First-principles data

- trigonal Li14MnCuO9 (P3), neutral vacant Li site (Va_Li) (site 3 of 6), 25-atom supercell, elemental reference states: DFT (PBEsol) (remark: doubtful: a reported test of magnetic order or of stability may not show what is said of it) defect formation enthalpy ΔHf 1.5 eV